Calculated properties

TaFe2Ru9Ga2Al4 [P-1], (111) surface
functional: r²SCAN
work function φ: 4.50 eV